Calculated properties

Formula  Symmetry  System  Functional  Remark  Result  measured
BaSrHf2O6  Fm-3m  -  PBE  -  polycrystalline shear modulus in the Voigt-Reuss-Hill approximation 101.8 GPa; E_Hill 251.6 GPa; second-order elastic constant C11 323.3 GPa; second-order elastic constant C12 75.95 GPa; second-order elastic constant C44 89.40 GPa  -
gallium arsenide  P63/mmc  -  GFN1-xTB (tight binding)  -  polycrystalline shear modulus in the Voigt-Reuss-Hill approximation 17.49 GPa; E_Hill 48.18 GPa; energy difference ΔE with respect to the wurtzite phase 250.3 meV/atom  GaAs (F-43m): shear modulus = 46.6 GPa, Young's modulus = 117 GPa
W3Mo2CrN6  C2/m  -  MACE-MPA-0 (machine-learned potential)  -  polycrystalline shear modulus in the Voigt-Reuss-Hill approximation 188.9 GPa; E_Hill 490.4 GPa; Hill-averaged Poisson ratio 0.298; longitudinal sound speed in the polycrystalline material 7.256 km/s; speed of sound (shear waves, polycrystal) 3.893 km/s; ΘD (elastic) 605.5 K  -
CaPbF4  P4/mmm  -  PET-MAD-S 1.6 (machine-learned potential)  -  polycrystalline shear modulus in the Voigt-Reuss-Hill approximation 30.18 GPa; E_Hill 80.09 GPa; second-order elastic constant C11 112.6 GPa; second-order elastic constant C12 58.37 GPa; second-order elastic constant C13 53.20 GPa; second-order elastic constant C33 141.2 GPa  -
Mg2PbSe2S  Cmc21  -  PET-OMAD-S (machine-learned potential)  -  polycrystalline shear modulus in the Voigt-Reuss-Hill approximation 6.51 GPa; E_Hill 18.28 GPa; Hill-averaged Poisson ratio 0.405; longitudinal sound speed in the polycrystalline material 3.035 km/s; speed of sound (shear waves, polycrystal) 1.215 km/s; ΘD (elastic) 134.9 K  -
YSc5GaN7  Cm  -  PET-OMAD-S+D3(BJ) (machine-learned potential)  -  polycrystalline shear modulus in the Voigt-Reuss-Hill approximation 138.7 GPa; E_Hill 337.1 GPa; Hill-averaged Poisson ratio 0.215; longitudinal sound speed in the polycrystalline material 8.624 km/s; speed of sound (shear waves, polycrystal) 5.197 km/s; ΘD (elastic) 766.6 K  -
PbSi5Ge6  P3m1  -  PET-MAD-S 1.6 (machine-learned potential)  -  polycrystalline shear modulus in the Voigt-Reuss-Hill approximation 38.90 GPa; E_Hill 98.34 GPa; second-order elastic constant C11 125.7 GPa; second-order elastic constant C12 42.62 GPa; second-order elastic constant C13 37.85 GPa; second-order elastic constant C33 137.6 GPa  -
TiWAl2Ni2  Imm2  -  MACE-MPA-0 (machine-learned potential)  -  polycrystalline shear modulus in the Voigt-Reuss-Hill approximation 99.40 GPa; E_Hill 256.5 GPa  -
manganese  Im-3m  -  PBE  not the ground state; doubtful  polycrystalline shear modulus in the Voigt-Reuss-Hill approximation 57.56 GPa; E_Hill 160.2 GPa  Mn (α, I-43m): shear modulus = 79.5 GPa; Mn (α, complex cubic, I-43m): Young's modulus = 200 GPa
Sn5GeSi10  P2  -  PET-MAD-S 1.6 (machine-learned potential)  -  polycrystalline shear modulus in the Voigt-Reuss-Hill approximation 38.28 GPa; E_Hill 96.55 GPa; Hill-averaged Poisson ratio 0.261; Vickers hardness HV from an empirical formula 5.781 GPa; longitudinal sound speed in the polycrystalline material 5.431 km/s; speed of sound (shear waves, polycrystal) 3.089 km/s  -
ordered Sr0.5Ba0.5O  R-3m  P = 4 GPa  PBE  -  polycrystalline shear modulus in the Voigt-Reuss-Hill approximation 47.47 GPa; E_Hill 121.7 GPa; second-order elastic constant C11 151.8 GPa; second-order elastic constant C12 59.45 GPa; second-order elastic constant C13 65.35 GPa  -
wurtzite magnesium selenide  -  -  PBEsol  -  polycrystalline shear modulus in the Voigt-Reuss-Hill approximation 14.45 GPa; E_Hill 39.39 GPa; second-order elastic constant C11 69.15 GPa; second-order elastic constant C12 41.16 GPa; second-order elastic constant C13 35.81 GPa  -
Ba3ZrHf2O9  P4/mmm  -  MACE-MPA-0 (machine-learned potential)  -  polycrystalline shear modulus in the Voigt-Reuss-Hill approximation 92.84 GPa; E_Hill 232.4 GPa; Hill-averaged Poisson ratio 0.252; longitudinal sound speed in the polycrystalline material 6.156 km/s; speed of sound (shear waves, polycrystal) 3.546 km/s; ΘD (elastic) 474.8 K  -
Pd2InBi  Pmn21  -  PET-OMAD-S (machine-learned potential)  -  polycrystalline shear modulus in the Voigt-Reuss-Hill approximation 28.61 GPa; E_Hill 78.72 GPa; Hill-averaged Poisson ratio 0.376; longitudinal sound speed in the polycrystalline material 3.538 km/s; speed of sound (shear waves, polycrystal) 1.579 km/s; ΘD (elastic) 197.4 K  -
MgO  Fm-3m  -  PBEsol  -  polycrystalline shear modulus in the Voigt-Reuss-Hill approximation 125.3 GPa; E_Hill 297.2 GPa; speed of sound (shear waves, polycrystal) 5.920 km/s; ΘD (elastic) 921.9 K  shear modulus = 129 GPa (treated as isotropic solid), Young's modulus = 300 GPa (rock-salt), transverse speed of sound = 6.049 km/s (rock salt, 300 K, Hill average from single-crystal constants, ultrasonic pulse), Debye temperature = 946 K (periclase, single crystal)
Pb2TiNbO6  P4/mmm  -  SevenNet-l3i5 (machine-learned potential)  -  polycrystalline shear modulus in the Voigt-Reuss-Hill approximation 70.36 GPa; E_Hill 184.3 GPa; second-order elastic constant C11 285.9 GPa; second-order elastic constant C12 98.43 GPa; second-order elastic constant C13 101.0 GPa; second-order elastic constant C33 278.5 GPa  -
NiAgCo2  P4mm  -  EAM (force field)  -  polycrystalline shear modulus in the Voigt-Reuss-Hill approximation 46.34 GPa; E_Hill 125.0 GPa; second-order elastic constant C11 209.4 GPa; second-order elastic constant C12 77.65 GPa; second-order elastic constant C13 125.5 GPa; second-order elastic constant C33 163.2 GPa  -
TlGaAl2Sb4  P-4m2  -  PET-OMat-S (machine-learned potential)  -  polycrystalline shear modulus in the Voigt-Reuss-Hill approximation 22.65 GPa; E_Hill 57.46 GPa; second-order elastic constant C11 75.08 GPa; second-order elastic constant C12 17.05 GPa; second-order elastic constant C13 31.78 GPa; second-order elastic constant C33 61.00 GPa  -
zinc-blende aluminum antimonide  -  using the GaSb cell parameters  MACE-MPA-0+D3(BJ) (machine-learned potential)  -  polycrystalline shear modulus in the Voigt-Reuss-Hill approximation 25.48 GPa; E_Hill 67.53 GPa; second-order elastic constant C11 86.47 GPa; second-order elastic constant C12 53.40 GPa; second-order elastic constant C44 34.04 GPa; Hill-averaged Poisson ratio 0.325  unstrained AlSb (F-43m): shear modulus = 33 GPa (polycrystal, 298 K), C12 = 43.4 GPa (single crystal, 300 K), C44 = 41 GPa, Poisson's ratio = 0.26 (polycrystal, 298 K); unstrained AlSb (sphalerite, F-43m): C11 = 89.39 GPa (300 K, ultrasonic wave propagation); unstrained AlSb (zincblende, F-43m): Young's modulus = 79.4 GPa (isotropic polycrystal average)
YGaN2  R-3m  -  PET-MAD-S 1.6 (machine-learned potential)  -  polycrystalline shear modulus in the Voigt-Reuss-Hill approximation 60.11 GPa; E_Hill 162.6 GPa; second-order elastic constant C11 327.2 GPa; second-order elastic constant C12 138.6 GPa; second-order elastic constant C13 94.20 GPa; second-order elastic constant C33 351.0 GPa  -
lanthanum arsenide  P63/mmc  initially wurtzite  SevenNet-0 (machine-learned potential)  -  polycrystalline shear modulus in the Voigt-Reuss-Hill approximation 9.63 GPa; E_Hill 26.89 GPa; total energy with respect to the NaCl-type structure 240.0 meV/atom  -
ilmenite magnesium metastannate  -  -  LDA  -  polycrystalline shear modulus in the Voigt-Reuss-Hill approximation 83.64 GPa; E_Hill 214.4 GPa; second-order elastic constant C11 307.7 GPa; second-order elastic constant C12 133.8 GPa; second-order elastic constant C13 91.74 GPa  -
cubic calcium titanate  -  -  PBE  -  polycrystalline shear modulus in the Voigt-Reuss-Hill approximation 105.2 GPa; E_Hill 262.8 GPa; second-order elastic constant C11 331.1 GPa; second-order elastic constant C12 96.63 GPa; second-order elastic constant C44 97.86 GPa  CaTiO3 (perovskite, Pnma): shear modulus = 104 GPa
ZrPtSi2  Pmn21  -  PET-OMAD-S (machine-learned potential)  -  polycrystalline shear modulus in the Voigt-Reuss-Hill approximation 63.34 GPa; E_Hill 168.1 GPa  -